Computed values

We ran r2SCAN+rVV10 on H2O2 adsorption on chlorinated rutile-phase TiO2(110) (2.6 Cl_t and 2.6 Cl_br per nm²) (adsorbed without dissociation, 0.87/nm²) (remark: at best metastable, as a reacted form is lower in r2SCAN+rVV10) and found that its deformation energy of the surface is 0.28 eV, its deformation energy of the adsorbate is 0.03 eV, its interaction energy of the deformed adsorbate and surface is -1.65 eV, its nonlocal dispersion term of the adsorption energy is -0.26 eV, its zero-point energy change on adsorption is 0.08 eV and its highest harmonic wavenumber of the adsorbate is 3536 cm-1.

We ran r2SCAN+rVV10 on HF on the fully Si–OH terminated Si(111) surface (adsorbed without dissociation, 0.87/nm²) (remark: an idealized termination) and found that its deformation energy of the surface is 0.23 eV, its deformation energy of the adsorbate is 0.14 eV, its interaction energy of the deformed adsorbate and surface is -1.17 eV, its nonlocal dispersion term of the adsorption energy is -0.08 eV, its zero-point energy change on adsorption is 0.07 eV and its highest harmonic wavenumber of the adsorbate is 2637 cm-1.

When SnMe4 adsorbed on bare Cu(111) (adsorbed without dissociation, 1.14/nm²) is calculated with r2SCAN+rVV10, the deformation energy of the surface is 0.00 eV, the deformation energy of the adsorbate is 0.06 eV, the interaction energy of the deformed adsorbate and surface is -0.62 eV and the nonlocal dispersion term of the adsorption energy is -0.44 eV.

We ran r2SCAN+rVV10 on Ti(NMe2)4 adsorbed on bare AlN(10-10) (adsorbed without dissociation, 0.59/nm²) (remark: partly dissociated, with a bond stretched by over 18%) and found that its deformation energy of the surface is 0.88 eV, its deformation energy of the adsorbate is 3.43 eV, its interaction energy of the deformed adsorbate and surface is -9.04 eV and its nonlocal dispersion term of the adsorption energy is -0.98 eV.